Compound	Symmetry	System	Method	Remark	Result
bilayer of α-In2Se3 (fourfold side down) on α-In2Se3 (fourfold side up) in AcBbA CbBaC stacking	-	stacking notation starts at the bottom, capitals mark anions	optB86b-vdW	not checked against measurements	valence band edge Ev relative to the vacuum above the top surface -6.435 eV; EC − E_vac,top -5.957 eV
InGaZnO4 in a low-density amorphous state at 4.75 g/cm³	-	O atom (of those within 4 Å) whose 1s level changes most at an O vacancy holding one H (charge +1)	HSE06 on r2SCAN geometries	such values missed their lab check; a learned potential made the glass; some sites include a lasting rearrangement of the glass	mean abs(C_Q) of ¹⁷O over 23 sites 4.15 MHz; min abs(C_Q) of ¹⁷O over 23 sites 1.82 MHz; ¹⁷O NMR quadrupolar coupling magnitude abs(C_Q), highest of 23 sites 6.10 MHz; standard deviation (1σ) of the magnitude of the ¹⁷O quadrupolar coupling constant C_Q over 23 sites 1.46 MHz; average absolute ¹⁷O quadrupole coupling constant C_Q for the 3 sites where O is bonded to 2 In and 1 Ga 5.71 MHz; size of the quadrupole coupling C_Q of ¹⁷O (mean over the 3 sites where it's bonded to 2 In, 1 Ga and 1 Zn) 3.09 MHz
YNi2B2C	I4/mmm	cell and coordinates from the r²SCAN meta-GGA	LAK + Boltzmann transport with a constant mean free path	the same calculation in r2SCAN missed its lab check	ordinary RH (B ∥ a, B → 0, 295 K) -2.76 ×10⁻¹⁰ m³/C; low-field ordinary Hall coeff. (295 K, B ∥ c, n-type negative) -2.27 ×10⁻¹⁰ m³/C; direction-averaged ordinary low-field Hall coefficient RH at 295 K (negative for electrons) -2.60 ×10⁻¹⁰ m³/C
step N2H4* + F* → NH2NH* + HF* on Ir(111) with a preadsorbed F coverage of 11.6 nm⁻²	-	slab area 1.03 × 10⁻¹⁴ cm² per cell	r2SCAN+rVV10//rev-vdW-DF2	the same calculation in rev-vdW-DF2 missed its lab check on clean surfaces' barriers; a lower minimum lies just before the saddle	energy barrier measured from the isolated adsorbed reactants 0.66 eV
atomic O adsorbed on bare WC(0001), ending in W	-	at an adsorbate coverage of 1.14 per square nanometre	r2SCAN+rVV10	-	deformation energy of the surface 0.08 eV; interaction energy (E_int) of the distorted fragments, adsorbate and surface -7.83 eV; adsorption energy contribution from nonlocal vdW correlation -0.12 eV; ΔE_ZPE on adsorption 0.09 eV; maximum harmonic frequency of the adsorbate 573 cm-1
Zn at the Σ13 (31-40)[0001] STGB in hcp Ru	-	solute swapped for a Ru atom 2.5 Å from the plane of the boundary, one per 0.83 nm² of boundary area	r²SCAN	this method missed its lab check	E_seg relative to a substitutional site in bulk Ru (negative if bound) -0.34 eV
Mo(OH)Cl4* → MoOCl4* + H* on the Si-terminated (10-11) surface of hexagonal MoSi2	-	-	rev-vdW-DF2	this method puts whole depositions too far uphill; the surface itself rearranges	reaction energy with each species adsorbed separately -0.45 eV
clean (110) surface of GaP	-	reaction Si (adatom) + Ga (top layer) → Si (top layer) + Ga (adatom) (an adatom's exchange into the top layer), slab model with a 1.25 nm² lateral cell	transition-state theory on r2SCAN+rVV10	not checked against measurements	log10 of the rate coefficient for crossing the barrier, in s⁻¹, at 400 °C 6.8; log10 of the rate coefficient for crossing the barrier, in s⁻¹, at 550 °C 7.9; log10 of the rate coefficient for crossing the barrier, in s⁻¹, at 700 °C 8.7
trigonal LiNbO3	-	Ru(Li) center	HSE	less sure for a partly filled d or f shell; the carriers may be the host's own; a charge may not be stable; the host's gap is unsure	charge-state transition level (+5/+6) referenced to the VBM 0.46 eV; charge-state transition level (+5/+6) under the CBM 4.77 eV
amorphous Si3N4 with 4.3 F and 4.3 NH per nm²	-	inhibitor layer of aniline (bound by aniline → C6H6N* + H*, opening a bond of the surface), 1.16 nm² cell	r2SCAN+rVV10	this method missed its lab check on layers' densities and losses; one patch of a glass that a learned potential made; the slab has a lower form; this layer may not form	θ_sat, until sites run out or further molecules gain over 0.8 eV less than the first 3.4 molecules per nm²
Ge-Ge scission by H2O(l) (Ge model cluster: GeH2F-GeH3)	-	extra explicit H2O: 3, medium: pure water, mechanism: associative	ωB97M-V/SMD//B3LYP-D4	this method missed its lab check	electronic energy of the entrance-channel complex relative to the separated-reactant asymptote -25.3 kJ mol⁻¹; relative electronic energy of TS1 (Ge–O formation and 2 H transfers, separated reactants taken as zero) 42.6 kJ mol⁻¹; electronic energy change from the separated reactants to the first intermediate (adduct) 40.8 kJ mol⁻¹; relative electronic energy of TS2 (Ge–Ge scission, separated reactants = 0) 106.4 kJ mol⁻¹; relative electronic energy of the second intermediate (bond cleaved, new group at the center, separated reactants set to zero) 100.3 kJ mol⁻¹; E_elec(TS3, H transfer) − ΣE_elec(isolated reactants) 103.0 kJ mol⁻¹
amorphous 2:3:1 indium-gallium-zinc oxide	-	Ga atom (bonded to 5 O at 1.85 to 2.19 Å), quenched sample no. 2, free of defects	LAK on r2SCAN geometries	such values missed their lab check; a learned potential made the glass	C_Q(⁷¹Ga) 8.0 MHz